According to r2SCAN ΔSCF on HSE06 geometries, a Hf atom (bonded to 5 O at 2.02 to 2.44 Å and 1 Hf at 3.73 Å; 2.1 Å from the defect's centre; 1.5 Å into the monoclinic HfO2 from the interface) at an O vacancy (charge -2; 1.8 Å into the monoclinic HfO2 from the interface) in a stack of monoclinic HfO2(001) film on an amorphous SiO2 substrate (remark: atoms' shifts narrowly missed their lab check; one small model of the interface; the frozen core made Hf's shifts 21% too large in test molecules) has a Hf 4f binding energy shift with respect to the same atom without the defect of -1.89 eV.

According to HSE06 ΔSCF, a Hf atom (bonded to 6 O at 1.98 to 2.65 Å and 1 Al at 2.90 Å; 1.8 Å from the defect's centre; 0.3 Å into the amorphous HfO2 from the interface) at an O vacancy (charge 0; 0.5 Å into the amorphous Al2O3 from the interface) in a stack of a-HfO2-coated a-Al2O3 (remark: atoms' shifts narrowly missed their lab check; one small model of the interface; the frozen core made Hf's shifts 21% too large in test molecules) has a ΔE_B(Hf 4f) referenced to the average line position inside the a-HfO2 layer without the defect of 0.00 eV.